Task: estimate the r2SCAN+rVV10 result for a Na$_2$PtO$_2$(001)/zirconium molybdate (001) junction.
Answer: ideal work of separation 0.75 J m⁻², shortest film–substrate distance 2.31 Å and interfacial dipole energy -2.19 eV